Computed values

Task: estimate the r2SCAN-D4//ωB97X-D3(BJ) result for gaseous GeMe3(OCH2CF3) (name: trimethyl(2,2,2-trifluoroethoxy)germane) (remark: not checked against measurements).
Answer: vertical ionisation energy (VIE) 9.26 eV and ionization energy (adiabatic) 8.92 eV

Task: estimate the r2SCAN-D4//PBE0-D3(BJ) result for the gas-phase reaction AlCl2(NHtBu) → AlCl2 + NHtBu (remark: not checked against measurements).
Answer: bond dissociation enthalpy at 298 K 390.4 kJ/mol

Q: What does rev-vdW-DF2//r2SCAN+rVV10 give for acetone adsorbed on bare monoclinic HfO2(-111) (coverage 0.76 per nm², intact) (remark: a bond of the surface opens)?
A: The E_slab+ads − E_slab − E_ads,free is -1.43 eV.

Q: What does r2SCAN+rVV10 give for a rutile-type TiO₂–SnO₂ superlattice with (100) interfaces (2 cation layers alternating with 2, unstressed Pc phase, parent rutile axes) (remark: not checked against measurements)?
A: The lattice constant a is 4.675 Å, the b-axis lattice constant is 4.669 Å, the c lattice parameter is 3.086 Å and the V_f.u. is 33.68 Å³.